With PW91, we obtain for orthorhombic Co1 Ge2 Pd1 [Pmn21] a volume of 15.0 Å³ per atom.